Computed values

Compound & Case & Theory & Remark & Interconnect line resistance per unit length, trench width 12 nm [Ω/μm] \\
\hline
a polycrystalline fcc Au interconnect line with a 1 nm nonconducting liner & trench twice as deep as wide, 295 K, diffuse walls, no grain boundaries & LAK + a Boltzmann-Landauer line model & not checked against measurements; some of the line model's inputs missed their lab checks; the functionals differ widely on the bulk resistivity & 471 \\